Calculated properties

Ca2S3O3 (C2); r²SCAN (remark: doubtful: the cell and its end members may not have kept one structure); ΔH_mix relative to CaO3 (Aea2) and CaS3 (Aea2): -200.7 meV/atom
Ca2S5O (C2, monoclinic); HSE (remark: doubtful: the cell and its end members may not have kept one structure); ΔH_mix relative to CaO3 (Aea2) and CaS3 (Aea2): 60.47 meV/atom